Simulation summary

PBE0-D3(BJ)//ωB97X-D3(BJ) gives the BCl2(PH3) + Cl⁺ + 2e⁻ channel in the electron ionization of gas-phase BCl3(PH3) (remark: not checked against measurements) a thermochemical threshold at 0 K of 17.30 eV. r2SCAN meta-GGA predicts that nonpolar layered hexagonal Al0.75Sc0.25N with its layers held flat and zinc substituting for 8.33% of the cations and oxygen for 8.33% of the anions (stress-free, one quasi-random Al32Sc12Zn4N44O4 cell) (remark: not checked against measurements) has a lattice constant a of 3.403 Å and a unit-cell edge c of 4.298 Å.